Within r2SCAN+rVV10, the (102) Cu2GaBSe4 surface (I-4, tetragonal) is found to have a surface energy of 0.58 J m⁻². The (100) surface of Zr4Zn2O (C2/m) was studied in DFT-r2SCAN, where its work function φ equals 3.86 eV. Within r2SCAN+rVV10, YAg2 (I4/mmm, tetragonal) is found to have a density ρ of 8.08 g cm⁻³, a cohesion energy of 3.87 eV/atom and a total DOS at the Fermi energy of 0.379 per eV per atom. the (20-1) Sc8Ni2Ru surface (C2/m, monoclinic) (spin-paired calculation) was studied in DFT-r2SCAN, where its surface energy equals 1.38 J m⁻². BaCaZr2O6 (I4mm, tetragonal) was studied in DFT-r2SCAN, where its ΔE_f equals -3.52 eV/atom. Within band alignment (HSE06, as a correction to r2SCAN+rVV10), the (010) surface of Ag2ZnSiS4 (Pc) is found to have a HSE06 driving force for photocatalytic H₂ evolution at pH 7 of 0.34 eV, an E(O₂/H₂O) − E_V (HSE06, pH 7) of 1.43 eV and a HSE06 limiting driving force for water splitting at pH 7 on the most stable surface of 0.34 eV. Within DFT-r2SCAN, BaTbAgTe3 (Cmcm, orthorhombic) (remark: 4f moments left out) is found to have a total magnetic moment per atom of 0.00 μB/atom. Within r2SCAN+rVV10, the (102) SbSeI surface (Pnma, orthorhombic) is found to have a surface energy of 0.25 J m⁻².